DFT results

When Va_{Y} migration in YScO3 (yttrium scandate) [#73] (ion charge: 3, path: the easiest) is calculated with r2SCAN on a learned potential's paths, the migration barrier by its own sites alone is 1.72 eV.